Formula  Symmetry  System  Method  Remark  Result
Fe6CoPd  #38  under +2.25% shear between [100] and [010]  EAM (force field)  -  ΔE vs. the undeformed cell 2.198 meV per atom; shearing stress (τ) 2.625 GPa
CsCrP2Se7  #5  1.5 GPa  PET-OMat-S (machine-learned potential)  -  V/N 28.3 Å³/atom
yttrium orthotantalate  #115  -  DFT-r2SCAN  doubtful  CBM effective mass 0.74 m_e
NiSe2  Pa-3  +1.5% biaxial strain in the (111) plane  DFT (LDA)  -  near-Fermi-level density of states (DOS, window half-width ≈ 0.4 eV) 0.615 states/eV per atom
Fe2OF3  #63  biaxially strained by -0.5% in the (001) plane  LDA+U  not the ground state  magnetic moment per atom 1.50 Bohr magnetons per atom
RbMo2O6  #227  -  DFT (LDA)  -  crystallographic density Dx 4.699 g/cm³; mean nearest-neighbour distance 2.048 angstrom; lattice parameter a 10.18 angstrom; ⟨d⟩ from the Mo site to its 6 NNs 1.904 angstrom
Al2AsSb  #115  -  revPBE  doubtful  direction-averaged optical dielectric constant 11.23; direction-averaged n(0) 3.351
PtPdSi2  #31  -3% uniaxial strain parallel to [100]  DFT-r2SCAN  -  lattice parameter a 3.457 angstrom; b-axis length 5.642 angstrom; cell parameter along the c axis 6.088 angstrom; crystallographic density Dx 10.01 g/cm³; mean nearest-neighbour distance 2.433 angstrom; smallest first-neighbour distance of palladium 2.424 angstrom
NaZn2BO3F2  #5  5 GPa  DFT-r2SCAN  -  V/N 10.6 Å³/atom
Na2CuNbO4  #187  -  DFT-PBE  -  heat of formation -1.65 eV per atom
CdHgSe2  #115  -  WC  -  V/N 29.3 Å³/atom
Sn3SiC4  #215  biaxially strained by +2.4% in the (001) plane  DFT-HSE06  -  calculated Eg 2.22 eV
Mn2Co2N  Cmmm  +0.5% uniaxial strain along [100]  DFT-PBE  -  V/N 10.5 Å³/atom
rhombohedral Ba2BiTaO6  -  biaxially strained by -0.8% in the (0001) plane  SevenNet-0+D3(BJ) (machine-learned potential)  -  V/N 15.8 Å³/atom
YSc6InN8  #65  -  DFT-PBE  -  hole conductivity effective mass (directional harmonic mean) 0.396 m_e
Ga2AlAs3  #119  -  DFT-PBE  doubtful: it includes the strain energy of another functional's geometry  energy per atom referenced to the P-4m2-ordered phase with 44% unlike pairs 0.022 meV per atom